DFT results

B20 CoSi, -1.5% biaxial strain in the (001) plane; DFT-PBE; density ρ 6.771 g/cm^3; average nearest-neighbor distance 2.304 Å; minimum first-shell distance around Co 2.304 Å; distance from Co to its farthest first-shell neighbor 2.733 Å; ε⊥ (normal to the (001) plane) 1.261 %; vs expt.: unstrained CoSi (P213): density 6.57 g/cm³
LiCaCu4 (space group Cmmm, orthorhombic); DFT-PBE; formation energy -0.12 eV atom⁻¹
K2PbClF6 (space group Fm-3m, cubic); DFT-PBEsol; formation energy -1.91 eV atom⁻¹
SrPbO2 (space group R-3m), at 4 GPa; DFT-PBEsol; C33 176.4 GPa; C44 69.47 GPa